Formula & System & Theory & Remark & Orientationally averaged ε$_∞$ \\
\hline
Sr-doped t-ZrO$_2$ (P42/nmc, 6.25% cation substitution, 3.12% of O sites vacant for charge compensation, dopants filling successive cation planes normal to the polar-phase c axis) & stress-free, Zr30Sr2O62 cell & DFT (PBEsol) & not checked against measurements; the tetragonal cell is distorted, and is tetragonal only on average & 5.40 \\